crystal, symmetry, system, functional, computed bandgap energy [eV], experiment
Ca3MgMo4O16, C2, -, HSE, 4.2, -
MnAl, Pm-3m, -, SCAN, 0.0, -
C8H12S4, P-1, at p = 1 GPa, HSE06+D3, 2.6, -
SrOsF6, R-3, on the lattice of BaOsF6, HSE, 2.2, -
Ni6CoSi7, P4/mmm, -1.5% (100) biaxial strain, r²SCAN, 0.0, -
Hf2SnS5Te, P3m1, +3% (0001) biaxial strain, r2SCAN+D3(BJ), 0.0, -
ZrSe3, P21/m, +1% (001) biaxial strain, r2SCAN-L, 0.7, "unstrained ZrSe3 (ZrSe3 type, P21/m): optical gap 1.2 eV (optical absorption)"
CO2-III, Cmce, at p = 2 GPa, LDA, 6.5, -